The neutral Al_S defect (site 2 of 3) in monoclinic Li5AlS4 (P21/m) (40 atoms/cell) was studied in r2SCAN, where its mean outward shift of the defect site's first shell of neighbours equals 0.182 Å and its largest shift of a host atom equals 0.405 Å.
Within PET-OMat-S (machine-learned potential), the Si_As defect in hexagonal Hf6MnAs2 (P-62m) (1/6 substitution) is found to have a substitution energy of 0.45 eV.
Within N12, a 2D slab of ScBiTe3 is found to have a calculated widest gap near the Fermi level of 1.353 eV and a calculated gap between filled and empty levels of 1.353 eV.
Within HSE06, the neutral Vac_O defect (5-fold site) in orthorhombic LaNiO3 (Imma) (40-atom supercell, referenced to the pure elements) (remark: doubtful: it includes the strain energy of another functional's geometry) is found to have a formation energy of 1.08 eV.
tetragonal ordered Hf0.5Ti0.5PdCuAl (P-4m2) was studied in LAK, where its density of states within about 0.4 eV of the Fermi level equals 0.398 states/eV per atom.
The neutral Se_Ni defect in trigonal RhNi3Se8 (P-3m1) (36 atoms/cell) was studied in r2SCAN+D3(BJ), where its density of states within about 0.4 eV of the Fermi level equals 0.376 states/eV per atom.
The neutral Vac_Si defect (8-fold site) in trigonal Hf5Si4 (P-31m) (54-atom supercell, Si-rich conditions) was studied in SevenNet-l3i5 (machine-learned potential), where its formation energy equals 0.31 eV.
orthorhombic LaYTe2O2 (Aea2) was studied in r2SCAN+rVV10 (remark: doubtful: it includes the strain energy of another functional's geometry), where its energy of mixing from LaTeO and YTeO in the Cmce structure equals 12.13 meV/atom.
Within PBEsol, the Zr_Cu defect in delafossite copper(I) gallium oxide (R-3m) (x_Zr = 25%) (remark: doubtful: the moment doesn't fit the electron count, so bands are partly filled on this k-mesh) is found to have a net spin moment of the cell of 1.118 μB and a largest spin moment on one atom of 0.275 μB.
Within r2SCANh, the Bi_As defect (site 2 of 6) in monoclinic ordered In0.375Ga0.625P0.25As0.75 (Cm) (1/18 substitution) is found to have a calculated widest gap near the Fermi level of 0.704 eV and a calculated gap between filled and empty levels of 0.704 eV.
Within HSE06+D3(BJ), a sheet of Zr2VSe6 (R-3) (1 layer) (remark: doubtful) is found to have an electron affinity of 5.42 eV.
The Pd_Ni defect in cubic Ti2Ni (Fd-3m) (1/8 substitution) was studied in MS1, where its density of states within about 0.4 eV of the Fermi level equals 1.154 states/eV per atom.
The Ga_Cu defect (site 1 of 2) in enargite (Cu3AsS4) (1/12 substitution) was studied in r2SCAN+rVV10 (remark: doubtful: it includes the strain energy of another functional's geometry), where its substitution energy equals -0.06 eV.
Within PBEsol, a (001)-oriented surface of orthorhombic Pb3SeTe2 (Immm) (20.1 Å thick layer) is found to have an electron affinity of 4.47 eV.
In experiments on Fe3O4 (Fd-3m), the ordered moment is 4 μB (powder, for Fe, 298 K, A (tetrahedral) site, room temperature uncertain). tetragonal ferrosoferric oxide (I41/amd) was studied in HSE06, where its density of states within about 0.4 eV of the Fermi level equals 0.136 states/eV per atom, its spin polarisation near the Fermi level equals -100 % and its largest spin moment on one atom equals 4.015 μB.
Within r2SCAN, the Ta_Zr defect in orthorhombic ZrPdSi (Pnma) (1/8 substitution) is found to have a substitution energy of 1.33 eV.
A (110)-oriented surface of tetragonal CaPb (P4/mmm) (12.6 Å thick layer) was studied in r2SCAN, where its work function equals 3.24 eV.
Within TM, a neutral Al vacancy (site 1 of 7) in Al7P5As2 (Cm) (42-atom cell, from the pure elements) (remark: doubtful: it includes the strain energy of another functional's geometry) is found to have a formation energy of 4.98 eV.
Within PBEsol, Ba3SrCa2 (P4/mmm) is found to have an elastic constant C33 of 13.39 GPa, an elastic constant C44 of 11.83 GPa and a Poisson's ratio (Hill average) of 0.289.
orthorhombic HfGe2SiO8 (Immm) was studied in LAK, where its hole mass (harmonic mean over directions) equals 1.625 m_e.
Within LDA, the neutral Vac_Te defect (next to 3 Sb) in trigonal Sn2Sb2Te5 (P-3m1) (36-atom supercell, referenced to the pure elements) (remark: doubtful: it includes the strain energy of another functional's geometry) is found to have a formation energy of 1.90 eV.
Within HLE17, a (100)-oriented surface of tetragonal Hf2Co2Au (P4/mbm) (10.4 Å thick layer) is found to have a density of states within about 0.2 eV of the Fermi level of 0.944 states/eV per atom.
Within r2SCAN, a (100)-oriented surface of tetragonal IrPt (P4/nmm) (9.6 Å thick layer) is found to have a surface energy of 2.62 J/m².
Within r2SCAN+D3(BJ), the P_C defect in tetragonal TiSiC2 (P-4m2) (x_P = 12.5%) is found to have a net spin moment of the cell of 0.984 μB and a largest spin moment on one atom of 0.142 μB.
Within optB88-vdW, V substituting for Au in δ-AuSn (P63/mmc) (1 in 16) (remark: doubtful: it includes the strain energy of another functional's geometry) is found to have a substitution energy of 1.06 eV.
Within LDA, the neutral B_Mn defect in hexagonal TaMnB4 (P6/mmm) (48-atom supercell, referenced to the pure elements) (remark: doubtful: it includes the strain energy of another functional's geometry) is found to have a formation energy of 3.75 eV.
monoclinic Cu2SiSe3 (Cm) was studied in PET-OMat-S (machine-learned potential), where its volume equals 21.3 Å³ per atom.
The Mg_Ag defect (site 3 of 3) in trigonal PdNi2Ag3In9 (P3m1) (1/9 substitution) was studied in BEEF-vdW, where its density of states within about 0.4 eV of the Fermi level equals 0.373 states/eV per atom.
The neutral Vac_Sc defect (site 2 of 2) in monoclinic YSc4In3N8 (P2/m) (32 atoms/cell) was studied in HSE06, where its calculated widest gap near the Fermi level equals 1.547 eV, its calculated gap between filled and empty levels equals 0.000 eV and its largest spin moment on one atom equals 0.398 μB.
A (010)-oriented surface of rhombohedral La5NS4 (R-3m) (7.9 Å thick layer) was studied in r2SCAN, where its density of states within about 0.2 eV of the Fermi level equals 0.634 states/eV per atom.
Within PET-OMAD-S (machine-learned potential), a (110)-oriented surface of monoclinic Pd8AgGa2 (C2/m) (11.4 Å thick layer) is found to have a surface energy of 1.65 J/m².
Within r2SCAN+rVV10, orthorhombic Au2Ag6Sb (Immm) is found to have a formation energy of 0.01 eV per atom.